Simulation summary

amorphous InGaZnO4 of low density (5.24 g/cm³), Zn atom (bonded to 4 O; 3.49 Å from the defect) at an O vacancy with one H 2.3 Å away (charge +1; as H on metal; the missing O was bonded to 1 In, 1 Ga and 1 Zn; the metals nearest to the vacant site are In at 2.1 Å, Zn at 2.4 Å, Ga at 3.3 Å, In at 3.5 Å and Zn at 3.7 Å) / HSE06 on r²SCAN geometries (remark: such values missed their lab check; a learned potential made the glass; includes a lasting rearrangement of the glass) / quadrupole coupling C_Q of ⁶⁷Zn: 24.3 MHz